DFT-PBEsol predicts that an Ag_Ir center in Ir (remark: this method missed its lab check) has an isotropic principal value of the elastic dipole (positive if it expands the crystal) of 4.9 eV. DD-r2SCAN predicts that an Al_Zn center in sphalerite (ZnS) (in its lowest form at each charge) (remark: not checked against measurements) has an isotropic principal value of the elastic dipole (positive if it expands the crystal) (charge +1, Fermi level at the valence band top) of 1.3 eV. DFT-r2SCAN predicts that Se on Si's site in zinc-blende SiGe (F-43m) (an ordered alloy, in its lowest form at each charge) (remark: not checked against measurements) has an isotropic principal value of the elastic dipole (positive if it expands the crystal) (charge 0) of 5.0 eV. RPBE predicts that an Al_Cu center in Cu (remark: the same calculation in PBEsol missed its lab check) has an isotropic principal value of the elastic dipole (positive if it expands the crystal) of 1.8 eV. DD-r2SCAN predicts that a V_O center in MgO (in its lowest form at each charge) (remark: not checked against measurements) has an isotropic principal value of the elastic dipole (positive if it expands the crystal) (charge +2, Fermi level at the valence band top) of 6.7 eV. RPBE predicts that a N_C center in rock-salt TaC (#225) (remark: not checked against measurements) has an isotropic principal value of the elastic dipole (positive if it expands the crystal) of -0.7 eV. RPBE predicts that Ga on Si's site in NiSi2 (Fm-3m) (remark: not checked against measurements) has an isotropic principal value of the elastic dipole (positive if it expands the crystal) of 1.4 eV. RPBE gives a Mo_Al center in Al (remark: the same calculation in PBEsol missed its lab check) an isotropic principal value of the elastic dipole (positive if it expands the crystal) of -2.5 eV.